{"compound": "hydroxyl-covered (0001) face of alpha-Al2O3 bearing 15.3 bridged OH groups per square nanometre", "system": "C atom (in C2H7NSi; bonded to 3 H and N; one of 2 alike) of the adsorbed product of the step O-H* + O-SiH(NMe2)2* → (O)2SiH(NMe2)* + HNMe2 (earlier: SiH(NMe2)3 binds at O-H and loses NMe2 as HNMe2), coverage 0.73 per nm²", "method": "r2SCAN on r2SCAN+rVV10 geometries", "remark": "the product may have lower forms", "Bader atomic charge q(C) in the electronic ground state [e]": 0.39, "Bader charge on C in the core-hole state, including the charge of the hole [e]": -0.74, "gain in QTAIM electron population of the adsorbate due to the core hole (exaggerates the charge transfer)": 0.12, "full span of initial-state C 1s XPS shifts within the set of like atoms (highest − lowest) [eV]": 0.25}
{"compound": "clean Mo(110)", "system": "C atom (bonded to 2 H, N and C; one of 2 alike) of intact adsorbed HNEt2, coverage 0.89 per nm²", "method": "r2SCAN on r2SCAN+rVV10 geometries", "Bader atomic charge q(C) in the electronic ground state [e]": 0.34, "Bader charge on C in the core-hole state, including the charge of the hole [e]": -0.78, "gain in QTAIM electron population of the adsorbate due to the core hole (exaggerates the charge transfer)": 0.40}
{"compound": "bare Ge(100), with buckled dimers (p(2×2))", "system": "C atom (bonded to H and 2 C; one of 4 alike) of intact adsorbed benzotriazole, coverage 0.78 per nm²", "method": "r2SCAN on r2SCAN+rVV10 geometries", "Bader atomic charge q(C) in the electronic ground state [e]": 0.07, "full span of initial-state C 1s XPS shifts within the set of like atoms (highest − lowest) [eV]": 0.29}
{"compound": "hydroxylated monoclinic HfO2 (001) facet with 7.6 μ-OH groups per nm²", "system": "C atom (in C12H29N3Ta; bonded to 2 H, N and C; one of 4 alike) of the adsorbed product of the step O-H* + Ta(NtBu)(NEt2)3 → O-Ta(NtBu)(NEt2)2* + HNEt2, coverage 0.95 per nm²", "method": "r2SCAN on r2SCAN+rVV10 geometries", "remark": "the product may have lower forms", "Bader atomic charge q(C) in the electronic ground state [e]": 0.39, "Bader charge on C in the core-hole state, including the charge of the hole [e]": -0.75, "gain in QTAIM electron population of the adsorbate due to the core hole (exaggerates the charge transfer)": 0.15, "full span of initial-state C 1s XPS shifts within the set of like atoms (highest − lowest) [eV]": 0.42}